Calculated properties

We ran DFT-PBEsol on the band of the bend of OH bonded to Si (mixed with the motion of the slab's own bonds; the 3rd highest in wavenumber of 3 such; one mode per cell) at the reacting site after the step O-H* + HfCp(NMe2)3 → O-Hf(C5H5)(NMe2)2* + HNMe2 on (101)-oriented alpha-cristobalite SiO2 with 4.9 Q3 Si-OH surface sites per nm² (A_cell = 1.6 nm²) (remark: not checked against measurements; the product may have lower forms) and found that its infrared intensity per cell for polarization perpendicular to the surface is 3.1 km/mol.
We ran HSE06 (partly with r2SCAN force constants) + T-matrix and Boltzmann transport on C(O) in beta-gallium sesquioxide (C2/m, no. 12) (1×10²⁰ cm⁻³ neutral defects, C relaxed away from the ideal threefold O position shared by two Ga-centered tetrahedra, mean over all directions) (remark: the same calculation in r2SCAN missed its lab check) and found that its phonon thermal conductivity at 200 K is 23.2 W/(m·K), its phonon thermal conductivity at 400 K is 10.8 W/(m·K) and its phonon thermal conductivity at 600 K is 7.18 W/(m·K).
When NiO(Me-amd) adsorbed on the Ni(111) surface (Me-amd: N,N'-dimethylacetamidinate) is calculated with optB88-vdW//rev-vdW-DF2 (remark: the same calculation in rev-vdW-DF2 missed its lab check), the ΔE_form, energy zero set by solid Ni and CH4, NH3, H2O and H2 gases is 3.62 eV.
We ran PBE0-D3(BJ)//ωB97X-D3(BJ) on the gas-phase dissociative electron attachment e⁻ + AcOtBu → (CH3)3COC(O)CH2 + H⁻ (parent molecule: tert-butyl acetate) (remark: not checked against measurements) and found that its minimum energy thermochemically required for the reaction at 0 K is 3.46 eV.
When polar orthorhombic (Pca21) HfO2 with Gd on 3.12% of the cation sites and Ta on 3.12% of the cation sites (stress-free, one quasi-random Hf30GdTaO64 cell, uniform polarization reversal with oxygen crossing the cation planes, through Pbcm) is calculated with r2SCAN+rVV10, the mean anion–cation relative displacement is 0.690 Å and the path-averaged dynamical charge of the anion is -2.04 e.
When diamond-structure Ge (Fd-3m) in which Si replaces 1.85% of the atoms (N_Si = 8.1×10²⁰ cm⁻³) (neutral dopants in a periodic supercell, undoped r2SCAN lattice parameters, without SOC, CBM taken at L) is calculated with LAK on r2SCAN geometries (remark: not checked against measurements), the undoped-host Γ-valley offset E_Γ − E_c is 0.032 eV, the shift of the Γ-point conduction band valley relative to E_C after doping is 0.016 eV, the E_c(0.81 ΓX) − E_CBM in the undoped host is 0.300 eV and the Δ-valley shift with respect to the CB edge due to doping (valley at 0.81 of Γ→X) is -0.018 eV.
When TiCl2 adsorbed on Al-terminated Al3Ti(110) is calculated with RPBE//rev-vdW-DF2 (remark: the same calculation in rev-vdW-DF2 missed its lab check), the reaction energy of formation from solid titanium, gaseous HCl and gaseous H2 is -3.06 eV.
We ran rev-vdW-DF2 with spin-orbit coupling on AbA/CaC/AcA-stacked 3-layer MoS2 (site order: bottom to top, uppercase = anion) (remark: not checked against measurements) and found that its atom-averaged electrostatic potential of layer 2 minus that of layer 1 (counting from the bottom) is 69.6 mV and its atom-averaged electrostatic potential of layer 3 minus that of layer 2 (counting from the bottom) is -8.8 mV.
When the first intermediate in the aqueous cleavage of the Si-O bond of Si(OH)3-OAl(OH)3⁻ (a cluster model of a silicate of Al) by HF (3 further explicit waters, etchant at 1 mol/L, associative path; at this point: adduct) is calculated with ωB97M-V/SMD//B3LYP-D4, the Si–O(leaving group) Wiberg bond index is 0.74, the central Si atomic charge (IAO) is 1.89 e, the IAO charge on the leaving O is -1.08 e and the Wiberg bond order of the new Si–F bond is 0.39.
When gaseous LuF3⁻ (doublet, anion of: lutetium trifluoride) is calculated with ωB97X-D3(BJ), the harmonic normal-mode frequency no. 1 of 6 counted from the lowest is 128 1/cm, the harmonic normal-mode frequency no. 2 of 6 counted from the lowest is 136 1/cm, the harmonic normal-mode frequency no. 3 of 6 counted from the lowest is 140 1/cm, the harmonic normal-mode frequency no. 4 of 6 counted from the lowest is 499 1/cm, the harmonic normal-mode frequency no. 5 of 6 counted from the lowest is 500 1/cm and the harmonic normal-mode frequency no. 6 of 6 counted from the lowest is 522 1/cm.
We ran HSE06 on r2SCAN geometries on an O atom (bonded to 3 In and 1 Zn; 2.54 Å from the defect) at an O vacancy holding two H (charge +2; as one H on metal and a hydroxyl; the missing O was bonded to 2 In, 1 Ga and 1 Zn; nearest metals Ga at 2.0 Å, In at 2.2 Å, Zn at 2.5 Å, In at 2.5 Å and Zn at 3.2 Å) in glassy InGaZnO4 (remark: such values missed their lab check; a learned potential made the glass) and found that its NQCC C_Q for ¹⁷O is -1.99 MHz.
When magnesium diffusion by exchange with a vacancy in cubic ruthenium monoaluminide (Pm-3m, no. 221) (substitutional on the Al site, paired with V_Al) is calculated with DFT-r2SCAN (remark: not checked against measurements; a structure wasn't relaxed in its final electronic state; an upper bound; activation energies built on it missed their lab check), the 3D migration barrier is 3.51 eV and the E_saddle,max (solute hops) − E_min (solute–vacancy pair) is 3.34 eV.
We ran r2SCAN on r2SCAN+rVV10 geometries on a Ta atom (in C8H24N4Ta; bonded to 4 N, and to Rh of the surface) of reacted Ta(NMe2)5 (split into C8H24N4Ta (on Rh) and C2H6N (on Rh)) on bare Rh(111) (coverage 1.01 per nm²) (remark: other products may be lower) and found that its ground-state q_Bader(Ta) is 2.21 e, its Bader charge on core-ionised Ta, counting the hole's positive charge is 1.75 e and its core-hole-induced increase in the adsorbate's Bader electron count (overestimates CT) is 1.15.
When tricarbonyl(trimethylenemethane)ruthenium adsorbed on a full inhibitor layer of 2,2,6,6-tetramethyl-3,5-heptanedione (enol) (bound by Hthd + NH2* → C11H19O2* + NH3; 1.7 per nm²) on a-Si3N4 surface bearing 4.3 NH2 groups and 4.3 NH groups per nm² (slab cell with a surface area of 1.16 nm²) is calculated with ωB97M-V//r2SCAN+rVV10 (remark: not checked against measurements; one patch of a glass that a learned potential made; the slab has a lower form), the molecular ΔE_ads (negative for binding) is -0.59 eV.
When off-center Ni on Ti's site in orthorhombic titanium disilicide (Cmcm, no. 63) is calculated with DFT-PBEsol (remark: not checked against measurements), the relative formation energy of Ni (most stable site = 0) under extreme Ti-rich conditions, at which a native defect forms at no energy cost is 3.42 eV, the relative formation energy of Ni (most stable site = 0) under extreme Si-rich conditions, at which a native defect forms at no energy cost is 0.00 eV and the formation energy relative to the most stable Ni site, at the midpoint of the chemical potential range is 1.53 eV.
We ran optB88-vdW//rev-vdW-DF2 on Mo/N-terminated β-Mo2N(001) with adsorbed C2H4 (remark: the same calculation in rev-vdW-DF2 missed its lab check on binding energies) and found that its harmonic Gibbs free energy of adsorption at 10 Pa and 200 °C is -0.27 eV, its harmonic Gibbs free energy of adsorption at 10 Pa and 300 °C is -0.02 eV and its harmonic Gibbs free energy of adsorption at 10 Pa and 400 °C is 0.23 eV.